Computed values

At the HSE06 level, CoAl in P6/mmm shows a calculated band gap of 0.00 eV. In experiments on CoAl (Pm-3m), the band gap is 0 eV (metallic, no gap).
According to PBE0, ordered Sn0.125Ge0.125Si0.75 in Pmm2, orthorhombic (+3% shear strain between [010] and [001]) has a calculated smallest direct gap of 1.481 eV.